1. MoSTe (space group R3m, No. 160), under biaxial strain of -0.8% in the (0001) plane: PET-MAD-S 1.6+D3(BJ) (machine-learned potential) lowest optical phonon at the zone centre (negative if imaginary) 159.3 cm⁻¹